Computed values

With r2SCAN, we obtain for Fe$_\text{W}$ in ZrNbW$_{4}$ (F$\bar{4}$3m, cubic) (site fraction 1/16) a substitution energy E$_{sub}$ of 0.94 eV.
Calculations on B substituting for C (2-fold site) in K3CuC4N4 (R3c) (1 in 8) with r²SCAN50 yield a calculated energy of the lowest unoccupied state relative to the highest occupied state of 5.311 eV, a net magnetic moment of the simulation cell (spin only) of 1 Bohr magnetons and a maximum spin magnetic moment on a single atom of 0.303 Bohr magnetons.
With HSE06, we obtain for a (10$\bar{1}$0) thin film of CaMgAu$_{2}$ (thickness t ≈ 9 Å (ordered-cell indices), Pd substitution at the outermost Au sites) (remark: doubtful) a density of states within about 0.2 eV of the Fermi energy of 0.312 states/eV per atom.
Calculations on the (110) alpha-LiMgN surface (F$\bar{4}$3m, cubic) (5.3 Å thick film) with MACE-MPA-0 (machine-learned potential) yield a surface energy per unit area of 1.29 J m⁻².
With BEEF-vdW, we obtain for In$_\text{Hg}$ (site 1 of 3) in ordered Cd$_{0.5}$Hg$_{0.5}$Te (Pm, monoclinic) (site fraction 1/6) (remark: doubtful) a substitution energy E$_{sub}$ of -0.30 eV.
With rVV10, we obtain for Nb$_\text{Ta}$ (site 2 of 2) in ordered TaW$_{0.5}$Mo$_{0.5}$Se$_{4}$ (P3m1, trigonal) (site fraction 1/6) an a-axis length of 3.427 Å, a lattice constant c of 26.12 Å, an avg. dopant–NN distance (6 neighbors) of 2.625 Å and a volume change per atom of -0.035 %.
Calculations on the (010) La$_{3}$Bi$_{2}$Te surface (Immm, orthorhombic) (9.8 Å thick film) with LDA yield a workfunction of 3.54 eV.
With PET-MAD-S 1.6 (machine-learned potential), we obtain for Mo$_{3}$PtSeS$_{3}$Te$_{4}$ (R3m, rhombohedral) a VRH shear modulus G of 31.35 GPa, a VRH Young's modulus of 80.86 GPa, an elastic stiffness constant C$_{11}$ of 106.0 GPa, an elastic stiffness constant C$_{12}$ of 40.51 GPa, an elastic stiffness constant C$_{13}$ of 41.29 GPa and an elastic stiffness constant C$_{33}$ of 119.3 GPa.
With HSE06, we obtain for Ag2Al6As3PTe4 (Fmm2) a harmonic mean of the directional hole effective masses of 0.647 m₀ and a ΔE$_{mix}$ vs. P$\bar{4}$m2 AgAl$_{3}$As$_{2}$Te$_{2}$ and P$\bar{4}$m2 AgAl$_{3}$P$_{2}$Te$_{2}$ of 0.883 meV per atom.
With HSE06, we obtain for Na$_{2}$Ba$_{2}$UO$_{2}$S$_{4}$ (P$\bar{1}$, triclinic) a calculated largest energy gap near the Fermi level of 2.626 eV and a calculated energy of the lowest unoccupied state relative to the highest occupied state of 2.626 eV.
With HSE06, we obtain for Al$_\text{Zn}$ (next to 1 Se and 3 Te) in ordered Hg$_{0.25}$Zn$_{0.75}$Se$_{0.25}$Te$_{0.75}$ (Amm2, orthorhombic) (site fraction 1/12) (remark: doubtful: it includes the strain energy of another functional's geometry) a substitution energy E$_{sub}$ of 1.03 eV.
Calculations on Cd$_\text{Zn}$ (site 3 of 5) in Ba$_{2}$AgZn$_{7}$ (P$\bar{4}$m2, tetragonal) (site fraction 1/28) with r2SCAN yield an avg. dopant–NN distance (4 neighbors) of 2.740 Å and a volume change per atom of 0.891 %.
Calculations on TiP (I4$_{1}$md, tetragonal) with HSE06 yield a maximum spin magnetic moment on a single atom of 0.663 Bohr magnetons.
With r2SCAN, we obtain for the (010) In$_{2}$AlAs$_{2}$Sb surface (Cm, monoclinic) (6.5 Å thick film) an EA of 4.53 eV.
With PBEsol, we obtain for V$_\text{O}^{0}$ (site 3 of 6) in ordered Hf$_{0.75}$Zr$_{0.25}$O$_{2}$ (Pmm2, orthorhombic) (supercell size: 24 atoms, reference: pure elements) an E$_{f}$ of 6.28 eV.
With PBEsol, we obtain for O$_\text{i}^{0}$ in PtPd$_{4}$Ni$_{4}$ (I4/mmm, tetragonal) (supercell size: 27 atoms, reference: pure elements) an E$_{f}$ of 0.71 eV.
With BEEF-vdW, we obtain for the (001) SrCaInN surface (Cmcm, orthorhombic) (9.9 Å thick film) a density of states within about 0.2 eV of the Fermi energy of 0.504 states/eV per atom.
Calculations on Hf$_\text{Ti}$ in full-Heusler TiNi$_{2}$Sn (site fraction 1/8) with HSE06 yield a substitution energy E$_{sub}$ of -0.12 eV.
Calculations on the (100) surface of ScNbSi (I4/mmm) (3.8 Å film) with PBEsol (remark: doubtful) yield a density of states within about 0.2 eV of the Fermi energy of 1.536 states/eV per atom.
Calculations on N$_\text{O}$ in La$_{4}$MnOS$_{6}$ (P6$_{3}$mc, hexagonal) (site fraction 1/4) with r2SCAN (remark: not the ground state) yield a substitution energy E$_{sub}$ of 5.05 eV.
With SCAN, we obtain for a neutral Au-on-Sc antisite in MgScAu2Si2 (P-6m2) (24-atom cell) a density of states within about 0.4 eV of the Fermi energy of 0.285 states/eV per atom.
Calculations on Mg$_{2}$Hg$_{4}$MnZnTe$_{8}$ (I$\bar{4}$2m, tetragonal) with r2SCAN yield a harmonic mean of the directional hole effective masses of 0.159 m₀, a maximum spin magnetic moment on a single atom of 4.513 Bohr magnetons and a ΔE$_{mix}$ vs. P$\bar{4}$m2 MgHg$_{2}$ZnTe$_{4}$ and P$\bar{4}$m2 MgHg$_{2}$MnTe$_{4}$ of -1.595 meV per atom.
Calculations on P$_\text{As}$ (3-fold site) in As$_{4}$Se$_{3}$ (R$\bar{3}$m, rhombohedral) (site fraction 1/28) with rVV10 yield a substitution energy E$_{sub}$ of 0.23 eV.
With HSE06, we obtain for V$_\text{Ta}^{0}$ (site 7 of 7) in ordered Ta$_{1.75}$Nb$_{0.25}$C (P3m1, trigonal) (48 atoms/cell) a calculated energy of the lowest unoccupied state relative to the highest occupied state of 0.000 eV.